{"compound": "monoclinic BeSSe5Zn5", "space_group": "Pm", "system": "under 1.5 GPa", "method": "DFT (PBEsol)", "static dielectric constant ε0": 9.5}